First-principles data

ωB97X-D3(BJ) run on gaseous MnCl2, name: manganese dichloride finished: distance from central Mn to ligand Cl = 2.183 angstrom, θ(Cl–Mn–Cl) = 180 deg
ωB97X-D3(BJ) run on gaseous MnCl(CO)5, name: pentacarbonylchloromanganese finished: interatomic distance d(Mn-Cl) = 2.352 angstrom, shortest central atom–ligand distance d(Mn–C) = 1.823 angstrom, longest center-to-ligand Mn–C distance = 1.885 angstrom, C-Mn-C bond angle (min.) = 90 deg, θ_max(C–Mn–C) = 171 deg, narrowest C–Mn–Cl angle = 85 deg